Calculated properties

formula, system, functional, S = 1/2 − S = 3/2 energy difference [kJ mol⁻¹], S = 5/2 − S = 3/2 energy difference [kJ mol⁻¹]
gaseous Co(tmeda)(C3H9SSi)2 (C3H9SSi has SMILES C[Si](C)(C)[S-]), "from the crystal with space group C2/c, 6 formula units per primitive cell", r2SCAN on an unrelaxed geometry taken from a crystal, 67, 379